DFT results

Cu2Al2SO3 in Cm / PBEsol (remark: doubtful: the gap is so narrow that the bands may be crossed or inverted) / calculated energy gap: 0.11 eV
Y4ZrSc3P4 in C2/m / PBEsol / density of states within about 0.4 eV of the Fermi energy: 1.030 states/eV per atom / polycrystalline shear modulus in the Voigt-Reuss-Hill approximation: 62.76 GPa / Hill Young's modulus EH: 154.2 GPa / largest normal-mode wavenumber at the simulation cell's Brillouin-zone center: 288.6 1/cm / ΔH_mix relative to YScP (I4/mmm) and YZrP (I4/mmm): 2.870 meV per atom / ν_VRH: 0.229
V3Mo3N4 in P4mm / PBEsol / enthalpy of formation: -0.83 eV/atom
HgBe2SSe2 in P3m1 / PET-MAD-S 1.6 (machine-learned potential) / stiffness matrix element C44: 34.03 GPa / ν_VRH: 0.270 / vL (polycrystal): 4.370 km/s / polycrystalline transverse sound velocity: 2.454 km/s / Debye characteristic temperature from elastic data: 300.5 K
NaReCl6 in R-3 / MS-B86bl (remark: doubtful: it includes the strain energy of another functional's geometry) / enthalpy of formation: -0.75 eV/atom
Mg2ScAl3O8 in Cm / PBEsol / conduction-band effective mass: 1.25 m_0
Mn2W in C2/m / SevenNet-l3i5 (machine-learned potential) / compression modulus: 268 GPa
Ru2Al3 in P-3m1 / PBEsol+DMFT / largest local d moment surviving at long times in the paramagnet: 0.066 Bohr magnetons / largest instantaneous d-shell magnetic moment: 1.382 Bohr magnetons / quasiparticle mass enhancement: 1.128
CsBaSbBr6 in P312 / PET-OMAD-S (machine-learned potential) / enthalpy of formation: -1.52 eV/atom
LaCuSi in P63/mmc, on the lattice of LaZnSi / WC / calculated energy gap: 0.00 eV
HfTa2 in P-6m2, on the lattice of HfZr2 / vdW-DF3-opt1 / density of states within about 0.2 eV of the Fermi energy: 1.250 states/eV per atom / mean magnitude of the group velocity on the Fermi surface: 3.323 10⁵ m/s
CaMg2Bi2 in P-3m1, -1.5% biaxial strain in the (0001) plane / r2SCAN / strain perpendicular to the (0001) plane: 0.859 %
ZrTiFe2 in P4/mmm / r2SCAN / enthalpy of formation: -0.06 eV/atom
GePb2Te3 in P-3m1, at 4 GPa / HSE06 / mean atomic volume: 29.4 Å³/atom
Mg3ZnTe4 in P-43m, +3% biaxial strain in the (111) plane / PBEsol / strain energy per atom: 11.87 meV per atom / average in-plane normal stress (+ tensile, − compressive): 1.938 GPa
TiV2SiC4 in P3m1 / PBEsol / minimum optical phonon frequency ω_min at the Γ point (imaginary modes negative): 106.6 1/cm